Computed values

According to r2SCAN+rVV10 on rev-vdW-DF2 geometries, an ordered monolayer of the carboxylic acid C3H6O2 (R-COOH → RCOO* + ½ H2, R = ethyl) on bare W(110) (3.54 molecules per nm², 1 per cell) (remark: not checked against measurements; a carboxylate has bent over, and binds through its carbon too) has an energy of reaction per attached molecule starting from the unfunctionalised substrate and the gas (negative if downhill) of -2.39 eV.